* Sr3AuPO2 (Pmma): r2SCAN meta-GGA net spin moment 0.0 Bohr magnetons per atom